DFT results

| compound | space group | functional | remark | heat of formation [eV/atom] | experiment |
|---|---|---|---|---|---|
| NaBiTe2 | R-3m | GGA-PBEsol | - | -0.5 | - |
| HfSiC2 | P3m1 | LAK | doubtful: it includes the strain energy of another functional's geometry | -0.1 | - |
| Cd2MgS3 | I-4m2 | PBEsol+D3 | - | -1.0 | - |
| ZrTiC | R3m | DFT-LDA | - | -0.7 | - |
| HfTiGe | R3m | r2SCAN+D3(BJ) | - | -0.2 | - |
| RuMg | P-6m2 | r²SCAN | - | 0.2 | - |
| TiMoN | I4_1md | optB88-vdW | doubtful: it includes the strain energy of another functional's geometry | -1.1 | - |
| LuZr2B6 | R-3m | GGA-PBEsol | - | -1.0 | - |
| SnSiO4 | I4_1md | GGA-PBE | - | -1.9 | - |
| BeZnSe2 | P3m1 | GGA-PBEsol | - | -0.7 | - |
| SrPb3Se4 | Pm-3m | PET-OMAD-S (machine-learned potential) | - | -0.9 | - |
| rock-salt InN | - | MACE-MPA-0 (machine-learned potential) | - | 0.3 | InN (wurtzite, P63mc): formation enthalpy = -17.6 kJ/mol (298 K) |
| TaAlRu2 | P4/mmm | MACE-MPA-0 (machine-learned potential) | - | -0.7 | - |
| ScAl2N3 | P3m1 | DFT-LDA | - | -1.8 | - |
| D022 NbAl3 | I4/mmm | PET-OMAD-S (machine-learned potential) | - | -0.4 | - |
| Zr2VCN2 | P3m1 | r2SCAN+rVV10 | - | -1.5 | - |
| LiCu2P2 | I4/mmm | GGA-PBE | - | -0.3 | - |
| Nb2CN | P3m1 | PET-OMat-S (machine-learned potential) | - | -0.4 | - |
| NiCuAl | I4mm | PET-OMat-S (machine-learned potential) | - | -0.3 | - |
| TiMoSiC | P6_3mc | GGA-PBEsol | - | -0.6 | - |
| Mg3BiSb | C2/m | PET-OMAD-S (machine-learned potential) | - | -0.3 | - |
| L12 ScGa3 | Pm-3m | r2SCAN+rVV10 | doubtful: it includes the strain energy of another functional's geometry | -0.5 | - |
| NbZrN2 | P-6m2 | GGA-PBEsol | - | -1.6 | - |
| Pd2GeSi | P4/mmm | DFT-LDA | doubtful: it includes the strain energy of another functional's geometry | -0.3 | - |
| AlB2-type HfB2 | P6/mmm | PW91 | - | -1.0 | formation enthalpy = -1.16 eV/atom (298 K) |
| L12 AgPt3 | - | PET-OMAD-S (machine-learned potential) | - | 0.0 | - |
| ScAlP2 | P3m1 | PET-MAD-S 1.6 (machine-learned potential) | - | -0.9 | - |
| YMgGe | P6_3/mmc | PET-OMat-S (machine-learned potential) | - | -0.5 | - |
| Cs3RbBr4 | Pm-3m | PET-OMAD-S (machine-learned potential) | - | -1.9 | - |
| NbRuRhAl | P4mm | GGA-PBEsol | - | -0.6 | - |
| ZrCd2Al | Fm-3m | GGA-PBEsol | - | 0.1 | - |
| InBNAs | R3m | GGA-PBEsol | - | -0.1 | - |